formula	case	theory	remark	result
amorphous mixed oxide of indium, gallium and zinc in the atomic proportions 1:3:6	Zn atom (bonded to 4 O and 1 H; to 4 O without the defect; 2.02 Å from the defect) at an O vacancy holding one H (charge -1; as H on metal; the missing O was bonded to 1 Ga and 3 Zn; nearest metals Ga at 1.8 Å, Zn at 2.0 Å, Zn at 2.0 Å, Zn at 2.6 Å and In at 3.3 Å)	DFT (r2SCAN)	not checked against measurements; a learned potential made the glass; it may ionize in a larger cell; metals trap two of the electrons, and in HSE06 such forms are almost never as stable as charge +1; without the cell's charged background, about 0.2 eV higher per unit of positive charge; with the core hole its sign may differ	initial-state contribution to the Zn 1s binding energy shift from the average over Zn atoms in the defect-free film 0.23 eV; initial-state contribution to the Zn 1s binding energy shift, referenced to the same atom with no defect present 0.00 eV
amorphous Ga-Zn oxide (Ga:Zn = 1:1)	Zn atom (neighbours O at 1.87, 1.96, 1.99 and 1.99 Å; nearest metal Zn at 2.84 Å), defect-free, quenched sample 6	DFT (r2SCAN)	not checked against measurements; a learned potential made the glass	initial-state contribution to the Zn 1s binding energy shift from the average over Zn atoms in the defect-free film 0.23 eV
amorphous indium zinc oxide with an atomic In:Zn ratio of 1:3	Zn atom (bonded to 5 O; 3.18 Å from the defect) at an O vacancy holding one H (charge -1; as H on metal; the missing O was bonded to 1 In and 3 Zn; nearest metals Zn at 1.9 Å, Zn at 2.0 Å, Zn at 2.1 Å, In at 2.2 Å and Zn at 3.1 Å)	DFT (r2SCAN)	not checked against measurements; a learned potential made the glass; it may ionize in a larger cell; metals trap two of the electrons, and in HSE06 such forms are almost never as stable as charge +1; without the cell's charged background, about 0.2 eV higher per unit of positive charge; with the core hole its sign may differ	initial-state contribution to the Zn 1s binding energy shift from the average over Zn atoms in the defect-free film -0.14 eV; initial-state contribution to the Zn 1s binding energy shift, referenced to the same atom with no defect present -0.01 eV
amorphous In-Ga-Zn oxide (In:Ga:Zn = 1:1:2)	Zn atom (bonded to 4 O; 3.83 Å from the defect) at interstitial H (charge -1; as H on metal; nearest metals Zn at 1.6 Å, In at 1.9 Å, Ga at 2.5 Å, Ga at 3.0 Å and Ga at 3.4 Å)	DFT (r2SCAN)	not checked against measurements; a learned potential made the glass; usually not the lowest form at this charge; includes a lasting rearrangement of the glass; without the cell's charged background, about 0.2 eV higher per unit of positive charge; with the core hole its sign may differ	initial-state contribution to the Zn 1s binding energy shift from the average over Zn atoms in the defect-free film -0.34 eV; initial-state contribution to the Zn 1s binding energy shift, referenced to the same atom with no defect present -0.04 eV